* MgPdGa (space group I4mm): WC DOS within ~0.2 eV of EF 0.282 states/eV per atom, Fermi velocity averaged over the Fermi surface 8.778 10⁵ m/s